Calculated properties

Within r2SCAN, Ge replacing B (site 1 of 2) in LaB2O4Cl (space group P-1) (1/8 substitution) is found to have a total magnetic moment per cell of 1 Bohr magnetons and a largest on-site spin moment of 0.348 Bohr magnetons.
Within PBEsol, a neutral Mn-on-Ni antisite (site 1 of 2) in MnNi3F8 (space group P2/m) (24-atom cell) is found to have a total magnetic moment per cell of 3.003 Bohr magnetons and a largest on-site spin moment of 4.426 Bohr magnetons.
A neutral I vacancy in NaI (space group Fm-3m) (32-atom cell) was studied in r2SCAN, where its total magnetic moment per cell equals 1 Bohr magnetons and its largest on-site spin moment equals 0.021 Bohr magnetons.
A neutral Cl vacancy in cubic antiperovskite lithium oxide chloride (supercell size: 40 atoms) was studied in LDA (VWN), where its total magnetic moment per cell equals 1 Bohr magnetons and its largest on-site spin moment equals 0.012 Bohr magnetons.
Within r2SCAN+D3(BJ), a neutral H vacancy (site 1 of 3) in H5As3O10 (triarsenic acid) (space group P-1) (supercell size: 36 atoms) is found to have a total magnetic moment per cell of 1 Bohr magnetons and a largest on-site spin moment of 0.687 Bohr magnetons.
Within PBEsol, O replacing Cl in KCl (muriate of potash) (space group Immm) (biaxial ε_∥ = -1% on (110), doping level 1/16) is found to have a total magnetic moment per cell of 1 Bohr magnetons.
Ga substituting for Cd in CdCr2S4 (space group I41/amd) (1 in 4) was studied in LAK (remark: doubtful: the moment doesn't fit the electron count, so bands are partly filled on this k-mesh), where its total magnetic moment per cell equals 24.88 Bohr magnetons and its largest on-site spin moment equals 3.155 Bohr magnetons.
Within r2SCAN, neutral antisite As on the Al sublattice (next to 2 As and 2 P) in Al3P2As (space group C222) (supercell size: 24 atoms) (remark: doubtful) is found to have a total magnetic moment per cell of 0.148 Bohr magnetons and a largest on-site spin moment of 0.019 Bohr magnetons.
Within PW91, a neutral F vacancy (3-fold site) in CaF2 (calcium difluoride) (space group Pnma) (supercell size: 24 atoms) is found to have a total magnetic moment per cell of 1 Bohr magnetons and a largest on-site spin moment of 0.202 Bohr magnetons.
N replacing O (site 2 of 2) in layered MnLi2O3 (1/18 substitution) was studied in PBEsol+U, where its total magnetic moment per cell equals 1 Bohr magnetons and its largest on-site spin moment equals 2.840 Bohr magnetons.
Within r2SCAN, Cl substituting for S in K2S (space group Fm-3m) (1 in 8) (remark: doubtful) is found to have a total magnetic moment per cell of 0.001 Bohr magnetons and a largest on-site spin moment of 0.000 Bohr magnetons.
Within r2SCAN+rVV10, C replacing N (site 1 of 7) in In3Sc2Y2N7 (space group Imm2) (C doping level: 7.14%) (remark: doubtful: the moment doesn't fit the electron count, so bands are partly filled on this k-mesh) is found to have a total magnetic moment per cell of 0.875 Bohr magnetons and a largest on-site spin moment of 0.338 Bohr magnetons.
A neutral La vacancy in LaOI (space group P4/nmm) (24-atom cell) was studied in PBE+D3(BJ), where its total magnetic moment per cell equals 1.043 Bohr magnetons and its largest on-site spin moment equals 0.099 Bohr magnetons.
Ba replacing Rb in MnRb2S2 (space group Ibam) (Ba doping level: 12.5%) was studied in PBEsol, where its total magnetic moment per cell equals 19 Bohr magnetons and its largest on-site spin moment equals 4.154 Bohr magnetons.
Within PBEsol+U, Se replacing Cl in a sheet of CrOCl (chromium(III) oxide chloride) (Se doping level: 25%) is found to have a total magnetic moment per cell of 11 Bohr magnetons and a largest on-site spin moment of 2.630 Bohr magnetons.
N substituting for O in MgZnO2 (space group R-3m) (1 in 14) was studied in WC, where its total magnetic moment per cell equals 1 Bohr magnetons and its largest on-site spin moment equals 0.468 Bohr magnetons.
N replacing O (4-fold site) in ordered Hf0.5Zr0.25Ti0.25O2 (space group P-42m) (1/16 substitution) was studied in PBE, where its total magnetic moment per cell equals 1 Bohr magnetons and its largest on-site spin moment equals 0.345 Bohr magnetons.
Within PBE, C replacing N (site 4 of 4) in α-trigermanium tetranitride (1/16 substitution) is found to have a total magnetic moment per cell of 1 Bohr magnetons and a largest on-site spin moment of 0.641 Bohr magnetons.
Within LAK, I replacing S (site 1 of 2) in ordered ZnS0.8Te0.2 (space group I-4m2) (I doping level: 25%) is found to have a total magnetic moment per cell of 0.972 Bohr magnetons and a largest on-site spin moment of 0.264 Bohr magnetons.
N replacing O in CdO (cadmium monoxide) (space group P4_2/mnm) (1/16 substitution) was studied in PBE, where its total magnetic moment per cell equals 1.036 Bohr magnetons and its largest on-site spin moment equals 0.490 Bohr magnetons.
Within PBE, a neutral C vacancy (site 4 of 5) in ordered Sn0.2Si0.8C (space group P3m1) (supercell size: 30 atoms) (remark: doubtful) is found to have a total magnetic moment per cell of 0.400 Bohr magnetons and a largest on-site spin moment of 0.037 Bohr magnetons.
Within vdW-DF-cx, Zn replacing In in AlInO3 (space group R32) (1/8 substitution) (remark: doubtful: the moment doesn't fit the electron count, so bands are partly filled on this k-mesh) is found to have a total magnetic moment per cell of 0.729 Bohr magnetons and a largest on-site spin moment of 0.083 Bohr magnetons.
Within PBEsol, a neutral Ti vacancy (site 1 of 2) in NZP-type Ti4CaP6O24 (supercell size: 35 atoms) is found to have a total magnetic moment per cell of 4 Bohr magnetons and a largest on-site spin moment of 0.474 Bohr magnetons.
Within PBEsol+D3(BJ), Si replacing Al (next to 3 As and 1 Sb) in Al3PAsSb (space group P3m1) (Si doping level: 8.33%) (remark: doubtful) is found to have a total magnetic moment per cell of 0.444 Bohr magnetons and a largest on-site spin moment of 0.069 Bohr magnetons.